{"formula": "Ca4Sn2S3O5", "sg": "Pm, No. 6", "case": "(001) plane strained biaxially by +1%, remaining dimensions unchanged", "xc": "WC", "electron band mass [m_0]": 0.31}
{"formula": "C31H19N3", "sg": "Cc, No. 9", "case": "-0.5% (001) biaxial strain", "xc": "r2SCAN+D3(BJ)", "remark": "doubtful: the cell isn't fully relaxed", "electron band mass [m_0]": 6.42}
{"formula": "Mg4HgS2Te3", "sg": "Cm, No. 8", "case": "using the Cd4HgS2Te3 cell parameters", "xc": "r²SCAN", "electron band mass [m_0]": 0.23}
{"formula": "K2TaNbO6", "sg": "Cm, No. 8", "case": "-1% [001] uniaxial strain", "xc": "TASK", "electron band mass [m_0]": 0.51}
{"formula": "In3Al4P4As3", "sg": "R3m, No. 160", "case": "at a pressure of 6 GPa", "xc": "r²SCAN", "electron band mass [m_0]": 0.34}
{"formula": "GeH3Cl", "sg": "Cmc21", "case": "at 1 GPa", "xc": "MGGAC", "electron band mass [m_0]": 0.59}
{"formula": "Ag3TlGa2S6", "sg": "I-4, No. 82", "xc": "GGA-PBEsol", "electron band mass [m_0]": 0.07}
{"formula": "BaSeF6", "sg": "C2, No. 5", "xc": "GGA-PBEsol", "remark": "doubtful", "electron band mass [m_0]": 1.86}
{"formula": "CsLuZnF6", "sg": "P312", "xc": "r²SCAN", "electron band mass [m_0]": 0.56}
{"formula": "C14H9I", "sg": "Pnma", "case": "at 1.5 GPa", "xc": "r2SCAN+D3(BJ)", "remark": "doubtful", "electron band mass [m_0]": 1.67}
{"formula": "Na2PdS2", "sg": "Cmc2_1, No. 36", "xc": "vdW-DF-C09", "electron band mass [m_0]": 0.68}
{"formula": "Al4GaNP4", "sg": "Imm2, No. 44", "case": "-2% [001] uniaxial strain", "xc": "TASK", "remark": "doubtful: the differences between the cells may be largely numerical noise or rounding", "electron band mass [m_0]": 0.30}
{"formula": "Ga2TeSe4", "sg": "I4/m, No. 87", "xc": "GGA-PBEsol", "electron band mass [m_0]": 0.20}
{"formula": "C12H4I4Te2S4", "sg": "P-1, No. 2", "xc": "rVV10", "remark": "doubtful", "electron band mass [m_0]": 0.87}
{"formula": "CsGeBiI6", "sg": "P-31c, No. 163", "xc": "r²SCAN", "electron band mass [m_0]": 0.64}
{"formula": "CdHgZn6Te8", "sg": "Cm", "case": "-1.5% uniaxial strain along [010]", "xc": "GGA-PBEsol", "electron band mass [m_0]": 0.06}
{"formula": "Rb2AgTlF6", "sg": "C2/m, No. 12", "case": "-2% [100] uniaxial strain", "xc": "GGA-PBEsol", "electron band mass [m_0]": 0.51}
{"formula": "K3AlF6", "sg": "R-3", "xc": "r²SCAN", "electron band mass [m_0]": 0.56}
{"formula": "C2H6Cl5TaTe", "sg": "Cmc2_1, No. 36", "xc": "HSE06+D3(BJ)", "remark": "doubtful", "electron band mass [m_0]": 4.66}
{"formula": "KAuCl4", "sg": "C2/c, No. 15", "xc": "SCAN", "remark": "doubtful", "electron band mass [m_0]": 4.97}
{"formula": "In2GaAlN4", "sg": "Imm2, No. 44", "case": "(001) plane strained biaxially by +2%, remaining dimensions unchanged", "xc": "GGA-PBEsol", "remark": "doubtful: the gap is so narrow that the bands may be inverted", "electron band mass [m_0]": 0.10}
{"formula": "PbZn4Te5", "sg": "I-4m2, No. 119", "xc": "MS0", "electron band mass [m_0]": 0.27}
{"formula": "ZnGaAlS4", "sg": "I-4, No. 82", "case": "-2.4% (001) biaxial strain", "xc": "r²SCAN", "remark": "doubtful", "electron band mass [m_0]": 0.31}
{"formula": "Sr2Ca2AsBiO", "sg": "I4mm, No. 107", "case": "+1.5% (110) biaxial strain", "xc": "r²SCAN", "electron band mass [m_0]": 0.24}
{"formula": "ZrP2O6H2", "sg": "P-3m1", "xc": "rev-vdW-DF2", "electron band mass [m_0]": 1.00}
{"formula": "Ga2AlP3", "sg": "Cm, No. 8", "case": "at a pressure of 2 GPa", "xc": "GGA-PBEsol", "remark": "doubtful", "electron band mass [m_0]": 0.28}
{"formula": "C3H3BrO2", "sg": "Cmc21", "case": "at 4 GPa", "xc": "r2SCAN+D3(BJ)", "remark": "doubtful", "electron band mass [m_0]": 2.26}
{"formula": "Sc2Ge2S7", "sg": "C2/m, No. 12", "xc": "GGA-PBEsol", "electron band mass [m_0]": 0.25}
{"formula": "chalcopyrite ZnSiP2", "sg": "I-42d", "case": "-0.8% biaxial strain in the (110) plane", "experiment": "unstrained ZnSiP2 (I-42d): electron mass 0.4 m_e (single crystal)", "xc": "r²SCAN", "electron band mass [m_0]": 0.35}
{"formula": "C16H12N2O8PtS4", "sg": "P-1", "xc": "r2SCAN+rVV10", "electron band mass [m_0]": 1.34}
{"formula": "MgSiO3 post-perovskite", "xc": "AM05", "electron band mass [m_0]": 0.38}
{"formula": "BaCuPS4", "sg": "I-4", "xc": "HSE", "electron band mass [m_0]": 1.67}